Simulation summary

Task: estimate the r2SCAN on HSE06 geometries result for N-site P (PN) in β-trisilicon tetranitride (charge -1, spin 1/2, on the N site with 3 Si at a mean 1.74 Å, about C1 symmetry, nucleus: N with 3 Si at 1.70 to 1.75 Å, 1.75 Å from the atom with the most spin) (remark: this charge is never the stable one; in a test radical the isotropic part was over 25% off the all-electron value).
Answer: isotropic ¹⁴N hyperfine coupling a 81.8 MHz and axial ¹⁴N hyperfine coupling b (A∥ = a + 2b) 3.49 MHz